Computed values

ZrCl3 (P6_3/mcm) / r2SCAN meta-GGA / spin moment per Zr atom: 0.10 μB